{"formula": "InGaSeTe", "sg": "R3m, #160", "case": "biaxial ε_∥ = +1.2%, (0001) plane", "xc": "PBE+D3(BJ)", "energy relative to the unstrained cell [meV/atom]": 1.933, "mean in-plane stress, positive in tension [GPa]": 0.903}
{"formula": "LaPd2", "sg": "P6/mmm", "case": "-2% biaxial strain in the (0001) plane", "xc": "PET-OMat-S (machine-learned potential)", "energy relative to the unstrained cell [meV/atom]": 10.21, "mean in-plane stress, positive in tension [GPa]": -3.762}
{"formula": "CaH12O6Br2", "sg": "P321", "case": "+1% uniaxial strain along [0001]", "xc": "MACE-MPA-0 (machine-learned potential)", "energy relative to the unstrained cell [meV/atom]": 0.088, "uniaxial stress, positive in tension [GPa]": 0.246}
{"formula": "magnesium oxide", "sg": "Fm-3m, #225", "case": "biaxial ε_∥ = +1.6%, (111) plane", "xc": "rigid-ion Morse (force field)", "energy relative to the unstrained cell [meV/atom]": 5.031, "mean in-plane stress, positive in tension [GPa]": 5.149}
{"formula": "Sn3SiGe4", "sg": "Cm", "case": "+0.5% biaxial strain in the (001) plane", "xc": "MACE-MPA-0 (machine-learned potential)", "energy relative to the unstrained cell [meV/atom]": 0.347, "mean in-plane stress, positive in tension [GPa]": 0.403}
{"formula": "ordered Hf0.5Zr0.5O2", "sg": "Pc, #7", "case": "biaxial ε_∥ = -3%, (001) plane", "xc": "PET-OMat-S+D3(BJ) (machine-learned potential)", "energy relative to the unstrained cell [meV/atom]": 25.55, "mean in-plane stress, positive in tension [GPa]": -11.70}
{"formula": "ordered Hf0.5Ti0.5O2", "sg": "C2/m, #12", "case": "under uniaxial strain of +3% in the [010] direction, other dimensions fixed", "xc": "PET-OMAD-S (machine-learned potential)", "energy relative to the unstrained cell [meV/atom]": 10.33, "uniaxial stress, positive in tension [GPa]": 8.252}
{"formula": "In3GaN4", "sg": "Pm", "case": "+2% biaxial strain in the (001) plane, other dimensions held", "xc": "r²SCAN", "energy relative to the unstrained cell [meV/atom]": 11.23, "mean in-plane stress, positive in tension [GPa]": 6.245}
{"formula": "Ba3Ru2O7", "sg": "I4/mmm, #139", "case": "ε_[001] = -2%, uniaxial", "xc": "MACE-MPA-0 (machine-learned potential)", "energy relative to the unstrained cell [meV/atom]": 2.417, "uniaxial stress, positive in tension [GPa]": -2.632}
{"formula": "MgHgIn4S8", "sg": "F-43m, #216", "case": "+4.5% equibiaxial strain in (110), other strain components zero", "xc": "MACE-MPA-0 (machine-learned potential)", "energy relative to the unstrained cell [meV/atom]": 37.59, "mean in-plane stress, positive in tension [GPa]": 5.074}
{"formula": "Ti2NbWCo8", "sg": "Pmm2", "case": "+1% biaxial strain in the (010) plane", "xc": "GGA-PBEsol", "remark": "doubtful", "energy relative to the unstrained cell [meV/atom]": 3.011}
{"formula": "RbH8InN4", "sg": "P4/n, #85", "case": "+1.5% equibiaxial strain in (001), other strain components zero", "xc": "GGA-PBEsol", "energy relative to the unstrained cell [meV/atom]": -0.221, "mean in-plane stress, positive in tension [GPa]": 0.088}
{"formula": "cubic CsO4Cl", "sg": "F-43m", "case": "+1% uniaxial strain along [110]", "xc": "r²SCAN", "energy relative to the unstrained cell [meV/atom]": -0.025, "uniaxial stress, positive in tension [GPa]": 0.151}
{"formula": "cubic barium titanate", "case": "applied [001]–[110] shear of +1.2%", "xc": "rigid-ion Morse (force field)", "energy relative to the unstrained cell [meV/atom]": 0.752, "shear stress [GPa]": 1.566}
{"formula": "LaZnSn", "sg": "Ima2, #46", "case": "ε_[010] = +1.6%, uniaxial", "xc": "PET-MAD-S 1.6 (machine-learned potential)", "remark": "doubtful: it relaxed to a cell whose proportions differ from the given one's by over 8%", "energy relative to the unstrained cell [meV/atom]": 1.692, "uniaxial stress, positive in tension [GPa]": 1.312}
{"formula": "monoclinic potassium hexachlorostannate", "case": "+2.4% equibiaxial strain in (010), other strain components zero", "xc": "PET-OMat-S (machine-learned potential)", "energy relative to the unstrained cell [meV/atom]": 1.890, "mean in-plane stress, positive in tension [GPa]": 0.380}